DFT results

According to r2SCAN+rVV10//rev-vdW-DF2, CH$_3$* on Rh(211) at an acac precoverage of 1.7 nm⁻² (1.78 nm² cell, acac: acetylacetonate) (remark: the same calculation in rev-vdW-DF2 missed its lab check on clean surfaces; the slab's lower magnetic state isn't used) has a surface binding energy of the adsorbate, E$_b$ (negative if bound) of -2.39 eV.
According to TASK, a Ga vacancy near the interface of SiO$_2$ on polar Al$_{0.25}$Ga$_{0.75}$N (5.8 Å into the Al0.25Ga0.75N from interface 1, the metal face, (0001), of Al0.25Ga0.75N against SiO2, at a site bonded to 4 N) (remark: one site in one model; the defect moves or rebonds away from this site; not converged with the cell's size; an unsure charge correction; the same calculation in HSE06 missed its lab check) has an E$_t$ − E$_v$ (+3/+2), Al$_{0.25}$Ga$_{0.75}$N of 0.94 eV.